Y2Au2Pb (P42/mnm) by PBEsol → bulk modulus 85 GPa
V9W2 (C2/m) by PET-OMat-S (machine-learned potential) → bulk modulus 186 GPa
Cu3AgAl3 (P1) by PBEsol → bulk modulus 123 GPa
Ca3PBrCl2 (P4/mmm) by HSE06 → bulk modulus 41 GPa
Nb2Co3Al (P63/mmc) by MACE-MPA-0 (machine-learned potential) → bulk modulus 199 GPa
ZrTaTiWC4 (Cm) by PET-OMat-S (machine-learned potential) → bulk modulus 278 GPa
Cu2InAlTe4 (I-42m) by PET-OMAD-S (machine-learned potential) → bulk modulus 52 GPa
K2TeI3Br (Fmm2) by PET-MAD-S 1.6 (machine-learned potential) → bulk modulus 10 GPa
Fr3K2AgP2 (R-3m) by r2SCAN → bulk modulus 19 GPa
MgCoCuO3 (Pmn21) by PET-OMat-S (machine-learned potential) → bulk modulus 60 GPa
Li2MgCoN2 (R3m) by PBEsol (remark: not the ground state; doubtful: it relaxed to a cell whose proportions differ from the given one's by over 8%) → bulk modulus 113 GPa
Sc3Zn2In (P4/mmm) by PBEsol → bulk modulus 81 GPa
Hg6SeSTe4 (Cm) by Stillinger-Weber (force field) → bulk modulus 47 GPa
Ca8Pd6CuAg (Fmm2) by PET-OMAD-S (machine-learned potential) → bulk modulus 48 GPa
SrRh2Sn2 (P4/nmm) by PBEsol → bulk modulus 102 GPa
CuIr2Al4 (P4/mmm) by PET-OMat-S (machine-learned potential) → bulk modulus 143 GPa
TaWS3Se (Cm) by rVV10 → bulk modulus 55 GPa
ScPt4Au (F-43m) by MACE-MPA-0 (machine-learned potential) → bulk modulus 173 GPa
YCu4P2 (P42/mnm) by PBEsol → bulk modulus 141 GPa
Mg2Zn2S3Te (Cm) by PET-MAD-S 1.6 (machine-learned potential) → bulk modulus 57 GPa
Ta4SnC2P (P-6m2) by PET-MAD-S 1.6 (machine-learned potential) → bulk modulus 166 GPa
MgSb2F8 (C2/m) by rVV10 → bulk modulus 50 GPa
Sr2ZnNBi (P21/m) by PET-MAD-S 1.6+D3(BJ) (machine-learned potential) → bulk modulus 47 GPa
Cu4PtAg4 (I4/mmm) by MACE-MPA-0 (machine-learned potential) → bulk modulus 107 GPa